Simulation summary

1. Th2IrI2 (space group C2/m): r2SCAN+rVV10 ρλ along the worst axis 508 ×10⁻¹⁶ Ω m²
2. LaNi4Sn (space group Cmmm): r2SCAN ρλ along the worst axis 13.3 ×10⁻¹⁶ Ω m²
3. Nb3CuAl3Si2 (space group P-62m): r2SCAN ρλ along the worst axis 20.4 ×10⁻¹⁶ Ω m²
4. Pt5Ag (space group P4/mmm): r2SCAN ρλ along the worst axis 12.7 ×10⁻¹⁶ Ω m², transport spin polarization Pt 1 %
5. NiRuZnAl (space group Pmmm): r2SCAN ρλ along the worst axis 16.5 ×10⁻¹⁶ Ω m²
6. Ca2PdPt3 (space group R-3m): r2SCAN ρλ along the worst axis 14.5 ×10⁻¹⁶ Ω m²
7. RhPd2Pt8 (space group C2/m): r2SCAN ρλ along the worst axis 7.48 ×10⁻¹⁶ Ω m², transport spin polarization Pt 6 %
8. Ca9Bi3N2 (space group P-3m1): r2SCAN+rVV10 ρλ along the worst axis 66.3 ×10⁻¹⁶ Ω m²
9. CuSnSbTe3 (space group P21/m): r2SCAN+rVV10 ρλ along the worst axis 313 ×10⁻¹⁶ Ω m²
10. LaHfRh (space group P4/nmm): r2SCAN ρλ along the worst axis 12.8 ×10⁻¹⁶ Ω m²
11. Cr2C (space group Pbcn): r2SCAN ρλ along the worst axis 38.6 ×10⁻¹⁶ Ω m²
12. Y2NiGa12 (space group P4/nbm): r2SCAN ρλ along the worst axis 54.8 ×10⁻¹⁶ Ω m²